Al4RhY2Ge2 [I4/mmm]; r2SCAN+SOC (remark: doubtful: it includes the strain energy of another functional's geometry); formation energy: -0.84 eV per atom
BaMgH4 [Cmcm], (110) surface, 3.9 Å film; r2SCAN; ionization potential: 4.80 eV
Zn4InMgCa [I-4m2]; PBEsol; density of states within about 0.4 eV of the Fermi level: 0.359 states/eV per atom; energy of mixing from CaMg2Zn4 and CaIn2Zn4 in the I4/mmm structure: -26.37 meV/atom
In2MgSe4 [I-42m]; MACE-MPA-0 (machine-learned potential); volume: 29.7 Å³ per atom
Sn2S3 [P21/m]; r2SCAN+rVV10; mean spacing of the layers: 6.075 Å
MnFeCo2Ni4 [C2/m], Re substituting for Mn, 1 in 4; PBEsol; lattice constant a: 8.552 Å; lattice constant b: 4.952 Å; lattice constant c: 4.968 Å; mean distance from the doped site to its 12 nearest neighbours: 2.476 Å; change in volume per atom: 0.804 %
ordered Hf2Sn0.5Ge0.5 [P4/mcc], point defect V_Hf^×, pure-element reservoirs, 24-atom supercell; r2SCAN; formation energy: 3.81 eV
Y2BaO2(100) slab [I4/mmm], film thickness 7.9 Å; r2SCAN+rVV10; surface energy: 0.87 J/m²
Cu3SbS4 [Pmn21], Fe substituting for Cu (site 1 of 2), 1 in 12; r2SCAN; density of states within about 0.4 eV of the Fermi level: 0.378 states/eV per atom; spin polarisation near the Fermi level: 2.75 %; net spin moment of the cell: 3.379 μB; largest spin moment on one atom: 3.284 μB
BiAuAs(001) slab [P2_13], film thickness 9.8 Å; r2SCAN; density of states within about 0.2 eV of the Fermi level: 0.307 states/eV per atom
ordered TiPtCuIn0.5Al0.5 [P-4m2], point defect V_Cu^×, calculated in a cell of 32 atoms; SG4; density of states within about 0.4 eV of the Fermi level: 0.469 states/eV per atom
Cu2Co [Fm-3m]; PBEsol; lattice constant a: 5.434 Å; density: 7.702 g/cm³; mean distance to the nearest neighbour: 2.353 Å; shortest distance between two atoms: 2.353 Å
Cu2MgGeSe4 [I-42m], point defect V_Cu^×, pure-element reservoirs, 32-atom supercell; r2SCAN+D3(BJ); formation energy: 0.45 eV
WRu3Ge4 [R3], neutral Ge-on-W antisite, 32-atom cell; r2SCAN; mean outward shift of the defect site's first shell of neighbours: 0.001 Å; largest shift of a host atom: 0.218 Å
LuO2(010) slab [C2/m], film thickness 7.1 Å; optB88-vdW (remark: doubtful: it includes the strain energy of another functional's geometry); surface energy: 1.71 J/m²
AuK2Sb [Cmcm], point defect K_i^×, pure-element reservoirs, 32-atom supercell; r2SCAN (remark: doubtful); formation energy: 1.30 eV
Ga2In4PdLa [P4/mmm]; PBEsol; density of states within about 0.4 eV of the Fermi level: 0.314 states/eV per atom
CsLaSTe [R3m], (11-20) surface, 4.5 Å film; HSE06; electron affinity: 1.90 eV
Mg4BaGe3 [P4/mmm], point defect Mg_Ge^× (8-fold site), calculated in a cell of 32 atoms; r2SCAN; density of states within about 0.4 eV of the Fermi level: 0.209 states/eV per atom
ordered In0.125Ga0.875Sb [Pmm2]; HSE06; calculated widest gap near the Fermi level: 0.627 eV; calculated gap between filled and empty levels: 0.627 eV
Zn2CdSTe2 [P3m1], point defect V_Cd^×, pure-element reservoirs, 24-atom supercell; PBEsol; formation energy: 2.81 eV
IrTaGe [F-43m]; PET-MAD-S 1.6 (machine-learned potential); longitudinal speed of sound in a polycrystal: 4.628 km/s; transverse speed of sound in a polycrystal: 2.396 km/s; elastic Debye temperature: 304.9 K
CuV3(010) slab [Cmmm], film thickness 7.8 Å; PBEsol; density of states within about 0.2 eV of the Fermi level: 1.138 states/eV per atom
HfRu2FeC [P4/mmm], neutral Ru vacancy, 30-atom cell, from the pure elements; HSE06 (remark: doubtful: it includes the strain energy of another functional's geometry); formation energy: -3.06 eV
HfRhSi, (100) film, about 13 Å thick, with Nb for the outermost Hf; MS-PBEl; work function: 3.40 eV
AlMoTa2N2 [P4/nmm], point defect V_Al^×, pure-element reservoirs, 48-atom supercell; r2SCAN (remark: doubtful); formation energy: -0.43 eV
Cu2Rh(0001) slab [P-3m1], film thickness 12.5 Å; HSE12s (remark: doubtful); work function: 4.72 eV
ordered InAs0.4Sb0.6(010) slab [Imm2], film thickness 11.2 Å; rMS-RPBEl (remark: doubtful: it includes the strain energy of another functional's geometry); surface energy: 0.32 J/m²
Ni2CoV2Si4(11-20) slab [P3m1], film thickness 7.5 Å; MACE-MPA-0 (machine-learned potential); surface energy: 1.61 J/m²
Na9Ag3Sb4O16 [P2]; HISS (remark: doubtful: it includes the strain energy of another functional's geometry); energy of mixing from Ag3SbO4 and Na3SbO4 in the P4122 structure: 7.694 meV/atom
Sn2Sr3GeF18 [R32]; PBEsol; volume: 16.4 Å³ per atom
CoS2 [Pa-3], neutral Co-on-S antisite, 24-atom cell, Co-rich; SevenNet-l3i5 (machine-learned potential); formation energy: 1.04 eV